DFT results

formula; case; functional; remark; result
fluorinated MgO(111), with 13.1 bridging F per nm²; "band of the antisymmetric Mg-F stretch of F bonded to three Mg (mixed with the Mg-F stretch of F bonded to three Mg; motion of the slab's own bonds; 15 modes per cell), supercell cross-section 0.9 nm²"; r2SCAN+rVV10; -; "⟨d⟩ of the stretching bonds 1.962 Å; longitudinal interatomic force constant (Cartesian IFC) of the bond 4.8 eV/Å²"
AlN(101̄0), clean surface; "band of the C-H stretch of CH3 bonded to N (the highest in wavenumber of 6 such; one mode per cell) at the reacting site after the step Hf(NMe2)4 → Hf(NMe2)3* + NMe2*, supercell cross-section 0.9 nm²"; HSE06-D3(BJ); the product may have lower forms; ⟨d⟩ of the stretching bonds 1.081 Å
β-Ga₂O₃(010) with no adsorbed species; band of the Si-O stretch of O bonded to two Ga and Si (one mode per cell) at the reacting site after the step SiMe3(NMe2) → SiMe3* + NMe2*, supercell cross-section 1.4 nm²; r2SCAN+rVV10; the product may have lower forms; "⟨d⟩ of the stretching bonds 1.694 Å; longitudinal interatomic force constant (Cartesian IFC) of the bond 17.4 eV/Å²; relative weight of the specified vibration in the band 57 %"
clean Si(001)-(2×1) surface; "band of the symmetric Si-C stretch of C bonded to four Si (mixed with the motion of the slab's own bonds; skeletal bend at C bonded to four Si; one mode per cell) at the reacting site after the step SiH2Cl2(g) → SiHCl2* + H* (at the two atoms of one dimer (bare Si and bare C)), supercell cross-section 2.4 nm²"; r2SCAN+rVV10; the product may have lower forms; "⟨d⟩ of the stretching bonds 1.968 Å; longitudinal interatomic force constant (Cartesian IFC) of the bond 6.9 eV/Å²; relative weight of the specified vibration in the band 27 %"
hydroxylated (1̄11) surface of monoclinic HfO₂ with 2.3 terminal OH/nm² and 2.3 bridging OH/nm²; "band of the Al-O stretch of OH bonded to Al and Hf (mixed with the bend of OH bonded to Al and Hf; one mode per cell) at the reacting site after the step O-H* + AlMe3 → O-AlMe2* + CH4, supercell cross-section 1.3 nm²"; DFT (PBEsol); the product may have lower forms; ⟨d⟩ of the stretching bonds 1.852 Å
GaAs(110), with one OH on each top Ga and one H on each top As; band of the O-H stretch of weakly hydrogen-bonded OH bonded to Ga (one mode per cell) at the reacting site after the step O-H* + SiMe3(NMe2) → O-SiMe3* + HNMe2, 1.4 nm² cell; DFT (PBEsol); the product may have lower forms; ⟨d⟩ of the stretching bonds 0.976 Å
β-Si₃N₄(0001) with NH₂ and NH coverages of 6.0 and 6.0 nm⁻²; "band of the Si-N stretch of NH2 bonded to Si (mixed with the motion of the slab's own bonds; the higher in wavenumber of 2 such; 2 modes per cell) at the reacting site after the step Ru(chd)(CO)3 → Ru(chd)(CO)2* + CO (chd = 1,3-cyclohexadiene), supercell cross-section 1.5 nm²"; DFT (PBEsol); the product may have lower forms; ⟨d⟩ of the stretching bonds 1.717 Å
Si₀.₅Ge₀.₅(100)-(2×1) with the single dangling bond of every dimer atom passivated by H; "band of the C-C stretch of CH3 bonded to C (mixed with the N-C stretch of CH2 bonded to C and N; the lower in wavenumber of 2 such; 2 modes per cell) at the reacting site after the step Si-H* + Hf(NEtMe)4 → Si-Hf(NEtMe)3* + HNEtMe, supercell cross-section 1.2 nm²"; DFT (PBEsol); "one random arrangement of the alloy; the product may have lower forms"; ⟨d⟩ of the stretching bonds 1.524 Å
alpha-cristobalite SiO₂ (101) surface carrying 4.9 × 10¹⁴ single silanols/cm²; "band of the Si-O stretch of O bonded to Mo and Si (mixed with the Mo-O stretch of O bonded to Mo and Si; one mode per cell) at the reacting site after the step O-MoCl3(OH)* + H2O → O-MoCl2(OH)2* + HCl (earlier: MoCl5 binds at O-H and loses Cl as HCl, then H2O replaces the grafted group's Cl with OH, releasing HCl), supercell cross-section 1.6 nm²"; DFT (PBEsol); the product may have lower forms; ⟨d⟩ of the stretching bonds 1.663 Å
clean Mo(110); "band of the C-O stretch of O bonded to C and two Mo (the lower in wavenumber of 2 such; one mode per cell) at the reacting site after the step CoCp(CO)2 → Co(C5H5)(CO)* + CO*, supercell cross-section 1.1 nm²"; DFT (PBEsol); the product may have lower forms; ⟨d⟩ of the stretching bonds 1.350 Å
bare Ir(111); "band of the C-H stretch of CH bonded to two C and Ru (the lower in wavenumber of 2 such; one mode per cell) at the reacting site after the step Ru(EtCp)2 → C14H17Ru* + H* (Ru(EtCp)2 dissociates at a C-H bond of an ethyl's CH3), 1.0 nm² cell"; r2SCAN+rVV10; the product may have lower forms; "⟨d⟩ of the stretching bonds 1.084 Å; longitudinal interatomic force constant (Cartesian IFC) of the bond 32.8 eV/Å²"
amorphous Al₂O₃ with 7.2 OH/nm²; band of the Al-O stretch of O bonded to two Al and Hf (one mode per cell) at the reacting site after the step O-H* + HfCl4 → O-HfCl3* + HCl, supercell cross-section 1.1 nm²; r2SCAN+rVV10; "one small patch, and a learned potential made the glass; other bonds also changed, which the equation doesn't show; the product may have lower forms"; "⟨d⟩ of the stretching bonds 1.832 Å; longitudinal interatomic force constant (Cartesian IFC) of the bond 8.2 eV/Å²; relative weight of the specified vibration in the band 38 %"
hydroxylated tetragonal SrTiO3(001), SrO-ended, with 3.3 OH that bridge two Sr and 3.3 lattice OH per nm²; "band of the Ti-O stretch of OH bonded to two Sr and Ti (mixed with the symmetric Sr-O stretch of OH bonded to two Sr and Ti; skeletal bend at OH bonded to two Sr and Ti; 3 modes per cell), supercell cross-section 1.2 nm²"; rev-vdW-DF2; the real surface's full reconstruction is left out; ⟨d⟩ of the stretching bonds 2.105 Å
clean Cu(111); band of the C-H stretch of CH bonded to two C and Cu (4 modes per cell) at the reacting site after the step RuCp2 → Ru(C5H5)* + C5H5*, supercell cross-section 0.9 nm²; r2SCAN+rVV10; the product may have lower forms; "⟨d⟩ of the stretching bonds 1.084 Å; longitudinal interatomic force constant (Cartesian IFC) of the bond 32.8 eV/Å²"
amorphous InGaZnO₄ with 6.9 OH/nm²; "band of the O-H stretch of hydrogen-bonded OH bonded to Ga and In (the higher in wavenumber of 2 such; one mode per cell) at the reacting site before the step O-H* + O-WF5* → (O)2WF4* + HF (earlier: WF6 binds at O-H and loses F as HF), supercell cross-section 1.2 nm²"; r2SCAN+rVV10; one small patch, and a learned potential made the glass; "⟨d⟩ of the stretching bonds 0.972 Å; longitudinal interatomic force constant (Cartesian IFC) of the bond 45.5 eV/Å²; H-bond length d(H···F) 1.98 Å"
bare monoclinic ZrO2(-111); "band of the Hf-O stretch of O bonded to Hf and two Zr (mixed with the skeletal bend at Zr bonded to seven O; one mode per cell) at the reacting site after the step HfCl4 → HfCl3* + Cl*, 1.3 nm² cell"; DFT (PBEsol); the product may have lower forms; ⟨d⟩ of the stretching bonds 1.972 Å